{"formula": "Au7CuAl2", "sg": "I4/mmm", "case": "neutral aluminum vacancy, supercell size: 30 atoms, reference: pure elements", "xc": "MACE-MPA-0 (machine-learned potential)", "defect formation enthalpy ΔH_f [eV]": 1.45}
{"formula": "YNi5B2", "sg": "Immm", "case": "neutral yttrium vacancy, supercell size: 32 atoms, reference: pure elements", "xc": "r2SCAN+SOC", "defect formation enthalpy ΔH_f [eV]": 4.61}